First-principles data

formula & symmetry & theory & result \\
\hline
Tl2Cu2Hf3Se8 & C2/m & DFT-r2SCAN & calculated density 7.58 g/cc; energy relative to competing phases -1 meV atom⁻¹; crystal binding energy relative to isolated atoms 4.54 eV per atom \\
Sc6Te3Se2 & C2/m & DFT-r2SCAN & calculated density 5.09 g/cc; energy relative to competing phases 130 meV atom⁻¹; crystal binding energy relative to isolated atoms 4.56 eV per atom; electronic DOS g(E$_{F}$) 0.62 per eV per atom \\